gaseous InCl2(dmae), name: dichloro(2-dimethylaminoethoxo)indium by ωB97X-D3(BJ) → In-Cl distance (center to ligand) 2.321 Å, In-O distance 2.007 Å, In-N distance 2.266 Å, Cl-In-Cl angle 116 degrees, smallest Cl-In-N angle 105 degrees, largest Cl-In-N angle 106 degrees